Simulation summary

CsSc₅S₈ [C2/m, No. 12] was studied in r2SCAN, where its first-shell ⟨d⟩ at the Sc site equals 2.581 Å.